Computed values

At the DFT-HSE06 level, monoclinic CdSnSbAs (Cc) shows a calculated Eg of 0.18 eV.